{"formula": "a Σ27(552) grain boundary in Mo", "xc": "r2SCAN (VASP, on a learned potential's structure, cutoff ev: 450, grain ang: 15, mesh ang: 32, relaxed ang: 10, semicore: True)", "grain boundary energy [J m-2]": 2.233}
{"formula": "Σ = 17 (410) boundary in copper", "xc": "PET-MAD (a learned potential)", "grain boundary energy [J m-2]": 0.957, "grain boundary excess volume [angstrom]": 0.257}